First-principles data

revTPSS gives half-Heusler ScAuSn [F4̄3m] (remark: doubtful: it includes the strain energy of another functional's geometry) a ΔE relative to P6̄2m of -99.31 meV/atom.